Simulation summary

According to DFT (PBE), Ag substituting for Cu in HgBa2CuO4 (P4/mmm) (1 in 4) has a density of states within about 0.4 eV of the Fermi level of 0.088 states/eV per atom.